Calculated properties

| Formula | Space group | Case | Theory | Remark | Result | measured |
|---|---|---|---|---|---|---|
| Ti3VMn4 | P4/mmm | neutral Ti vacancy (site 1 of 2), 32-atom cell | r2SCAN meta-GGA | doubtful | density of states within about 0.4 eV of the Fermi level 0.741 states/eV per atom; spin polarisation near the Fermi level -62.50 %; net spin moment of the cell 13.53 μB; largest spin moment on one atom 2.183 μB | - |
| orthorhombic CaNi$_4$Si$_4$Y | Cmmm | Pd substitutional on Ni, 1 in 12 | DFT (PBEsol) | - | density of states within about 0.4 eV of the Fermi level 0.620 states/eV per atom | - |
| orthorhombic CrMn$_6$W | Amm2 | - | r2SCAN meta-GGA | doubtful | density of states within about 0.4 eV of the Fermi level 0.830 states/eV per atom; spin polarisation near the Fermi level 31.15 %; largest spin moment on one atom 3.705 μB | - |
| hexagonal MoNbSe$_2$Te$_2$ | P-6m2 | - | DFT (PBEsol) | - | density of states within about 0.4 eV of the Fermi level 0.617 states/eV per atom | - |
| tetragonal Cu$_4$Ga$_3$PtY$_2$ | P-4m2 | - | optB88-vdW | - | density of states within about 0.4 eV of the Fermi level 0.539 states/eV per atom | - |
| monoclinic Ag$_2$Al | Cm | neutral missing Ag atom (site 1 of 4), 36-atom cell | HSE06 hybrid DFT | - | density of states within about 0.4 eV of the Fermi level 0.240 states/eV per atom | - |
| orthorhombic NiO$_4$Zn$_2$ | Imma | - | r2SCAN-L | - | density of states within about 0.4 eV of the Fermi level 0.366 states/eV per atom | - |
| TaW2MoSe8 | Cm | neutral W vacancy (site 2 of 2), 24-atom cell | rev-vdW-DF2 | - | density of states within about 0.4 eV of the Fermi level 0.252 states/eV per atom | - |
| trigonal ordered Ga$_{0.5}$Al$_{0.5}$As | P-3m1 | Si substitutional on Ga, 1 in 9 | optB88-vdW | - | density of states within about 0.4 eV of the Fermi level 0.367 states/eV per atom | - |
| triclinic PSb | P-1 | neutral missing Sb atom, 36-atom cell | r2SCAN+rVV10 | doubtful: the cells may differ in a second way, such as a distortion that only some of them made, so their differences needn't come from the stated change | density of states within about 0.4 eV of the Fermi level 0.143 states/eV per atom | - |
| tetragonal RuSn$_2$ | I4/mcm | Mn substitutional on Sn, 1 in 16 | DFT (PBEsol) | - | density of states within about 0.4 eV of the Fermi level 0.664 states/eV per atom; spin polarisation near the Fermi level 3.56 %; net spin moment of the cell 3.384 μB; largest spin moment on one atom 3.704 μB | - |
| NpSb | Fm-3m | - | r2SCAN meta-GGA | doubtful: the run may have ended in a false, metastable or unconverged electronic or spin state | density of states within about 0.4 eV of the Fermi level 1.544 states/eV per atom; spin polarisation near the Fermi level 89.39 %; largest spin moment on one atom 3.786 μB | ordered moment 2.5 μB (for Np, 4.2 K) |
| ZrTaIr2 | P4/mmm | - | rMS-RPBEl | - | density of states within about 0.4 eV of the Fermi level 0.708 states/eV per atom | - |
| monoclinic Ag$_5$Mg$_6$Sn | C2/m | neutral missing Mg atom (14-fold site), 24-atom cell | r2SCAN+rVV10 | - | density of states within about 0.4 eV of the Fermi level 0.291 states/eV per atom | - |
| MoCoP | Pnma | - | SCAN+rVV10 | - | density of states within about 0.4 eV of the Fermi level 0.598 states/eV per atom | - |
| eta-Cu$_3$OTi$_3$ | - | - | HSE03 | doubtful: the average over energy may be far from the value at the Fermi level itself, and can even change the other way | density of states within about 0.4 eV of the Fermi level 0.676 states/eV per atom | - |